SevenNet-l3i5+D3(BJ) (machine-learned potential) gives Sc2GaAlSe6 (space group Cm) a bulk elastic modulus of 52 GPa.